Computed values

Calculations on BaMg2O3 (Immm, #71) (ε_biax = -2.25% in the (010) plane, all other strains zero) with MACE-MPA-0 (machine-learned potential) yield an energy relative to the unstrained cell of 9.798 meV/atom and a mean in-plane stress, positive in tension of -5.541 GPa.
Calculations on RbNa2As (R-3m, #166) with BEEF-vdW yield an elastic constant C44 of 6.80 GPa, a Poisson's ratio (Hill average) of 0.183, a longitudinal speed of sound in a polycrystal of 3.178 km/s, a transverse speed of sound in a polycrystal of 1.979 km/s and an elastic Debye temperature of 201.0 K.
Calculations on KIrTe2 (P-3m1, #164) with MS2 yield a volume of 28 Å³/atom.
Calculations on InGaSSe (R3m) (-2% biaxial strain in the (0001) plane) with vdW-DF-cx yield a volume of 25 Å³/atom.
Calculations on Hf2ZrRh (P4/mmm) with r²SCAN yield a density of states within about 0.2 eV of the Fermi level of 0.908 states/eV per atom, a shear modulus (Hill average) of 53.30 GPa, a Young's modulus (Hill average) of 140.9 GPa, an elastic constant C11 of 204.1 GPa, an elastic constant C12 of 114.7 GPa and an elastic constant C13 of 95.66 GPa.
With GGA-PBEsol, we obtain for BaMnGa2Ge (P4/mmm, #123) (ε_biax = +2.4% in the (100) plane, all other strains zero) a density of states within about 0.2 eV of the Fermi level of 0.441 states/eV per atom, an energy relative to the unstrained cell of 15.74 meV/atom and a mean in-plane stress, positive in tension of 4.838 GPa.
With DFT-LDA, we obtain for TiWN (Imma) a density of states within about 0.2 eV of the Fermi level of 0.493 states/eV per atom.
Calculations on Cs6OTeS (P3m1) with HSE (remark: doubtful: it includes the strain energy of another functional's geometry) yield an energy of mixing from Cs6OTe2 and Cs6OS2 in the P-3m1 structure of 12.26 meV/atom.
Calculations on Ca3AuN (Pm-3m) with HSE (remark: without LO-TO splitting) yield a highest zone-center phonon frequency of 322 cm-1.
With GGA-PBEsol, we obtain for MoSiB4 (Immm, #71) a formation energy of 0.0 eV/atom.
With r²SCAN, we obtain for SrCu2Sn2 (C2/m, #12) a volume of 22 Å³/atom.
With GGA-PBEsol, we obtain for TiGeTe (P4/nmm, #129) (fixed HfGeTe cell) a mean distance to the nearest neighbour of 2.811 Å and a mean distance from the Ti site to its 9 nearest neighbours of 2.908 Å.
With rev-vdW-DF2, we obtain for WSSe (R3m) (+1.5% biaxial strain in the (0001) plane) a volume of 20 Å³/atom.
Calculations on Na4AuBr2Cl (P2/m) with optB88-vdW yield a hole mass (harmonic mean over directions) of 0.804 m_e.
Calculations on disilicon dinitride oxide (Cmc21, #36) (ε_biax = +1.6% in the (100) plane, all other strains zero) with r²SCAN yield a mean distance to the nearest neighbour of 1.671 Å, a shortest distance from Si to its first shell of neighbours of 1.627 Å and a longest distance from Si to its first shell of neighbours of 1.743 Å.
Calculations on Sc6TaNbO2 (Fm-3m) with SevenNet-0 (machine-learned potential) (remark: without LO-TO splitting) yield a highest zone-center phonon frequency of 447 cm-1.
With r²SCAN, we obtain for MgIn2SnO6 (R3) (+1% uniaxial strain along [1-100], other dimensions held) a static dielectric constant of 11.
Calculations on BaAgCl6 (R-3m, #166) with GGA-PBEsol yield a bulk modulus of 29 GPa.
With GGA-PBEsol, we obtain for K2HfF4BrCl (Cm, #8) a shear modulus (Hill average) of 9.11 GPa, a Young's modulus (Hill average) of 22.74 GPa, a highest zone-centre vibration of the computed cell of 568.2 cm⁻¹, a Poisson's ratio (Hill average) of 0.248, a longitudinal speed of sound in a polycrystal of 2.670 km/s and a transverse speed of sound in a polycrystal of 1.546 km/s.
With PET-OMat-S (machine-learned potential), we obtain for CaYCu2Ge2 (P-3m1, #164) a bulk modulus of 66 GPa.
Calculations on Y2ScAl6 (P6/mmm, #191) with TM yield a formation energy of -0.5 eV/atom.
With DSH, we obtain for H2Pb2SOI2 (Cm) a calculated smallest direct gap of 3.193 eV.
Calculations on LaYO4 (P1) with r²SCAN yield a lowest optical phonon at the zone centre (negative if imaginary) of 121.9 cm⁻¹, a mean electronic relative permittivity of 3.992 and a long-wavelength refractive index (mean over directions) of 1.998.
With optB86b-vdW, we obtain for tetragonal YNbO4 (I41/a) (+1.5% uniaxial strain along [001], other dimensions held) a calculated smallest direct gap of 4.057 eV. Measurements on unstrained YNbO4 (C2/c) find a band gap of 4.1 eV.